Calculated properties

compound & symmetry & functional & mean distance from the Ru site to its 4 nearest neighbours [Å] \\
\hline
Ru$_2$Si$_4$Zr$_3$ & C2/m & r2SCAN meta-GGA & 2.360 \\